First-principles data

Calculations on (2,4-dimethylpentadienyl)(ethylcyclopentadienyl)ruthenium adsorbed on pristine TiN(100) (1.16 nm² periodic slab model) with r2SCAN+rVV10 yield a shortest distance from the molecule's H to the surface's Ti of 2.20 Å and a net Bader charge of the adsorbed molecule of -0.08 e.